First-principles data

Q: What does LDA give for Hg3Ag2Y3 in No. 189?
A: The density is 10.08 g cm⁻³ and the total DOS at the Fermi energy is 0.86 per eV per atom.

Q: What does HSE06 give for LiAgAs2Te4 in P21/m?
A: The calculated electronic band gap is 1.04 eV.

Q: What does r2SCAN give for Nb2N3 in R-3c?
A: The formation energy per atom is -1.05 eV per atom.

Q: What does r2SCAN give for MoK2As2 in No. 148?
A: The energy width of the hyperbolic regime is 0.00 eV, the C* is 13, the CIE L* is 63, the redness (a*) is -1, the colour coordinate b* is -13 and the plasma energy (minimum over polarisation directions) is 0.89 eV.